DFT results

Compound & Symmetry & System & Theory & Remark & Result \\
\hline
Sr$_{2}$MnO$_{3}$ & C2/c & - & DFT (PBEsol) & not the ground state & largest local magnetic moment (spin contribution) 4.099 Bohr magnetons \\
ScPt2Au & P4/mmm & - & DFT (r2SCAN) & - & average volume per atom 16.4 Å^3/atom \\
Ti2Co4GaAl & I-4m2 & - & DFT (r2SCAN) & doubtful & heat of formation -0.47 eV per atom \\
Al$_{4}$Se$_{4}$TeS & Pmm2 & biaxially strained by +1.5% in the (100) plane & DFT (PBEsol) & doubtful & orientationally averaged effective hole mass (harmonic average) 1.488 m_0 \\
NiAg3Cu4 & P2/m & - & DFT (r2SCAN) & - & average volume per atom 13.5 Å^3/atom \\
RbMnSb & P4/nmm & - & GW (G0W0@HSE06) & - & calculated electronic band gap 1.59 eV \\
Fe$_{8}$Co$_{4}$PbGe$_{3}$ & P$\bar{4}$3m & - & DFT (r2SCAN) & - & elastic stiffness c44 120.0 GPa; largest local magnetic moment (spin contribution) 2.921 Bohr magnetons; Hill-averaged Poisson ratio 0.318; isotropic aggregate V$_{P}$ 5.166 km s⁻¹; polycrystalline shear wave velocity 2.668 km s⁻¹; Debye temperature from elastic constants 386.2 K \\
HfTaZr & Imma & - & DFT (r2SCAN) & doubtful & relative total energy (P3m1 phase taken as zero) 179.9 meV per atom \\